Simulation summary

bare C54-TiSi$_{2}$(001) surface relative to amorphous SiO$_{2}$ (OH density 4.1 nm⁻²), initial uptake of (cyclopentadienyl)tris(dimethylamido)hafnium with no inhibitor, p$_{precursor}$ = 10 Pa by transition-state theory on rev-vdW-DF2//r2SCAN+rVV10 (no better than guessing on published processes) (remark: this method missed its lab check on sticking probabilities; first steps on ideal surfaces, not a film's selectivity; one patch of a glass that a learned potential made; the limits are for a further step that takes 1 s or no time; the slab has a lower form; this approach missed its lab check on selectivity; uptake on TiSi2(001) may be too high) => lower limit of log10 of the uptake rate on TiSi2(001) over that on SiO2 (350 °C) -3.3, upper limit of log10 of the uptake rate on TiSi2(001) over that on SiO2 (350 °C) 0.0